DFT results

Within HSE06 ΔSCF on r2SCAN geometries, an In atom (with a share of the trapped electrons; neighbours O at 2.12, 2.16, 2.24 and 2.29 Å; nearest metal In at 3.07 Å; 1.69 Å from the defect) at an O vacancy (charge 0; the missing O was bonded to 4 In; nearest metals In at 1.7 Å, In at 1.9 Å, In at 2.3 Å, In at 2.4 Å and Ga at 3.5 Å) in amorphous In-Ga oxide (In:Ga = 2:1) (remark: not checked against measurements; a learned potential made the glass; it may ionize in a larger cell) is found to have a ΔEB(In 3d) with respect to the pristine-film In average of -0.17 eV.